DFT results

a-SiO2 with an OH site density of 4.1 sites/nm², pentakis(dimethylamido)tantalum adsorbed on a full inhibitor layer of (dimethylamino)trimethylsilane (bound by SiMe3(NMe2) + H* → SiC3H9* + C2H7N; 2.8 per nm²), less one molecule per cell,, 1.45 nm² supercell
functional: ωB97M-V//r2SCAN+rVV10
remark: not checked against measurements; one patch of a glass that a learned potential made; the slab has a lower form
non-dissociative adsorption energy (negative if bound): -0.82 eV

pristine Cu(100), HfCl4 adsorbed, 1.01 nm² supercell
functional: RPBE//r2SCAN+rVV10
remark: not checked against measurements
non-dissociative adsorption energy (negative if bound): 0.53 eV

pristine Ru(0001), tricarbonyl(trimethylenemethane)ruthenium adsorbed on a full inhibitor layer of pyridine (bound by pyridine → pyridine*; 2.5 per nm²), 1.57 nm² supercell
functional: optB88-vdW//r2SCAN+rVV10
remark: not checked against measurements
non-dissociative adsorption energy (negative if bound): -0.74 eV

pristine W(110), tetrakis(ethylmethylamido)hafnium adsorbed on a full inhibitor layer of butylphosphonic acid (bound by BuPO3H2 → PC4H10O3* + ½ H2; 5.4 per nm²), 1.48 nm² supercell
functional: rev-vdW-DF2//r2SCAN+rVV10
remark: not checked against measurements
non-dissociative adsorption energy (negative if bound): -0.62 eV

TiN (100), bare, tricarbonyl(trimethylenemethane)ruthenium adsorbed on a full inhibitor layer of benzenethiol (bound by PhSH → C6H5S* + ½ H2; 2.8 per nm²), less one molecule per cell,, 1.78 nm² supercell
functional: optB88-vdW//r2SCAN+rVV10
remark: not checked against measurements; its electronic state is in doubt
non-dissociative adsorption energy (negative if bound): -1.14 eV

amorphous Si3N4 with 4.3 NH2 and 4.3 NH per nm², (cyclopentadienyl)tris(dimethylamido)hafnium adsorbed on a full inhibitor layer of acetylacetone (enol) (bound by Hacac + NH2* → C5H7O2* + NH3; 3.4 per nm²), less one molecule per cell,, 1.16 nm² cell
functional: r2SCAN+rVV10
remark: not checked against measurements; one patch of a glass that a learned potential made; the slab has a lower form
non-dissociative adsorption energy (negative if bound): -0.91 eV